First-principles data

| compound | system | method | remark | result |
|---|---|---|---|---|
| TiRu(100) [Pm-3m]/SiSe2(010) [Ibam] stack | - | r2SCAN+rVV10 | - | minimum interfacial distance 2.61 Å; interfacial dipole shift -0.22 eV |
| diamond(110) contacted by FeB4 | - | r2SCAN with HSE06 band edges | this method failed its lab check | electron barrier height 4.53 eV; hole barrier height 0.77 eV |
| ZnCdTe (Zn content 31.25%)/HgCdTe (Hg content 25%) heterojunction, (110) orientation, at the in-plane lattice constant of CdTe | - | HSE06 with spin–orbit coupling | - | conduction band step from Zn0.3125Cd0.6875Te to Hg0.25Cd0.75Te -0.325 eV; valence band step from Hg0.25Cd0.75Te to Zn0.3125Cd0.6875Te -0.083 eV; calculated energy gap of Zn0.3125Cd0.6875Te 1.214 eV; calculated energy gap of Hg0.25Cd0.75Te 0.805 eV |
| Ga2AsSb(110) contacted by ScNi2 | - | r2SCAN with HSE06 band edges | this method failed its lab check | electron barrier height -0.01 eV; hole barrier height 0.42 eV |
| BN(0001) [P63/mmc]/PbTiO3(100) [P4mm] stack | - | r2SCAN+rVV10 | - | work of separation W_sep 0.47 J/m^2; minimum interfacial distance 2.79 Å; interfacial dipole shift -0.42 eV |
| Sr-terminated SrZrO3(010) with an Ag(001) overlayer | - | r2SCAN+rVV10 | this method failed a lab check: a work of adhesion's change between two substrates | work of separation W_sep 0.84 J/m^2; W_adh (upper limit 2 × metal surface energy) 0.84 J/m^2; wetting angle 110 deg |
| S in place of Ge at the interface of TiGe2(010) on Ge(001) | 1.24×10¹⁴ per cm² | HSE06 | an idealized interface; the same calculation in r2SCAN failed its lab check | change in n-type Schottky barrier height (doped − undoped) 0.01 eV |
| CdSe(0001) contacted by OsO2 | - | r2SCAN | - | interfacial energy 0.14 J/m^2 |
| Sr0.5Pb0.5SnO3/BaSn0.25Ti0.75O3 heterojunction, (001) orientation, at the in-plane lattice constant of GdScO3 | - | a dielectric-dependent hybrid with spin–orbit coupling | this method failed a lab check: barrier for electrons | conduction band step from Sr0.5Pb0.5SnO3 to BaSn0.25Ti0.75O3 -0.408 eV |
| I-42d CuGaSe2(110) on F-43m YNiSb(110) | - | r2SCAN+rVV10 with HSE06 band edges | - | valence band step from YNiSb to CuGaSe2 -0.59 eV; conduction band step from YNiSb to CuGaSe2 0.38 eV |
| Ir2P on CdTe(110) | - | r2SCAN with HSE06 band edges | this method failed its lab check | electron barrier height 0.34 eV; hole barrier height 0.90 eV |
| Ta3N5(110) with a V(110) overlayer | - | r2SCAN+rVV10 | - | metal–substrate distance 1.08 Å |